Calculated properties

With BEEF-vdW, we obtain for Cr8Al (space group I4/mmm, no. 139) (+0.5% strain applied along the [001] axis) a calculated band gap of 0.0 eV.

With HSE12s, we obtain for CaLiAs (space group P-6m2, no. 187) a calculated band gap of 0.7 eV.

With HSE, we obtain for PtZnPb2O6 (space group R3, no. 146) (lattice fixed to that of PtNiPb2O6) a calculated band gap of 0.7 eV.

Calculations on MgZn7O8 (space group Cm, no. 8) with HSE06@PBE yield a calculated band gap of 2.9 eV.

With HSE06@PBE, we obtain for C6NH6Br3 (space group P2_1/m, no. 11) (biaxially strained by -3% in the (001) plane) a calculated band gap of 4.4 eV.

Calculations on Mg6GaAl (space group P4/mmm) with HSE yield a calculated band gap of 0.0 eV.

With HSE, we obtain for Na2PbZn2S4 (space group C2/m) a calculated band gap of 2.2 eV.

With r2SCAN+D3(BJ)-ATM, we obtain for C2N2S2Se (space group Pnma, no. 62) a calculated band gap of 2.4 eV.

With HSE06+D3, we obtain for 2H-WS2 (space group P63/mmc) (+3.6% shear strain between [11-20] and [1-100]) a calculated band gap of 1.7 eV. In experiments on unstrained WS2 (P63/mmc), the band gap is 1.3 eV (approximate).

With HSE06+D3, we obtain for LiAg2PCl6 (space group R3) (-1% biaxial strain in the (0001) plane) a calculated band gap of 4.4 eV.

Calculations on Hf2GeSiO8 (space group I-4) with GGA-PBEsol yield a calculated band gap of 4.5 eV.

Calculations on Ag3BrI2 (space group Imm2, no. 44) with HSEsol yield a calculated band gap of 2.2 eV.